Simulation summary

compound	space group	case	method	result
Sc2MnFeO6 (scandium manganese iron oxide)	R3, no. 146	-	PBE	density of states within about 0.2 eV of the Fermi energy 0.375 states/eV per atom; near-EF spin polarization -100 %; maximum local spin moment 3.466 μB
RuPBr	P-6m2, no. 187	1.5 GPa	rVV10	density of states within about 0.2 eV of the Fermi energy 0.607 states/eV per atom; near-EF spin polarization 11.97 %; maximum local spin moment 2.734 μB
rutile ruthenium(IV) oxide	-	biaxial ε∥ = -1%, (001) plane	PBEsol	density of states within about 0.2 eV of the Fermi energy 0.543 states/eV per atom; ΔE vs. the undeformed cell 3.073 meV/atom; mean biaxial stress (tension positive) -4.451 GPa
Ru-Ni compound Ru3Ni	Cmc2_1, no. 36	-	PBEsol	density of states within about 0.2 eV of the Fermi energy 1.089 states/eV per atom
titanium aluminide	R-3m, no. 166	-	PBE	density of states within about 0.2 eV of the Fermi energy 1.127 states/eV per atom; Fermi velocity averaged over the Fermi surface 2.854 10⁵ m/s
Nb-Ru compound NbRu	P4/mmm, no. 123	-	PBE	density of states within about 0.2 eV of the Fermi energy 1.156 states/eV per atom; Fermi velocity averaged over the Fermi surface 4.733 10⁵ m/s
Ni2GaSb (nickel gallium antimonide)	Pmn2_1, no. 31	biaxial ε∥ = +3.6%, (001) plane	r2SCAN	density of states within about 0.2 eV of the Fermi energy 0.316 states/eV per atom
CdZnSeTe	R3m, no. 160	-	LDA (VWN)	density of states within about 0.2 eV of the Fermi energy 0.348 states/eV per atom; Fermi velocity averaged over the Fermi surface 5.351 10⁵ m/s
MgCu3O4 (magnesium copper oxide)	Amm2, no. 38	constrained to the MgSn3O4 lattice	rev-vdW-DF2	density of states within about 0.2 eV of the Fermi energy 0.311 states/eV per atom
HfTiSi2 (hafnium titanium silicide)	Pmmm, no. 47	-	r2SCAN	density of states within about 0.2 eV of the Fermi energy 0.454 states/eV per atom; Fermi velocity averaged over the Fermi surface 4.879 10⁵ m/s
FePtPdNi	P2/m	+3% uniaxial strain along [100]	LDA	density of states within about 0.2 eV of the Fermi energy 1.139 states/eV per atom; Fermi velocity averaged over the Fermi surface 2.902 10⁵ m/s; near-EF spin polarization -59.24 %; maximum local spin moment 2.900 μB
Zn-Al compound ZnAl	Fd-3m, no. 227	constrained to the LiAl lattice	PBE	density of states within about 0.2 eV of the Fermi energy 0.348 states/eV per atom; Fermi velocity averaged over the Fermi surface 13.40 10⁵ m/s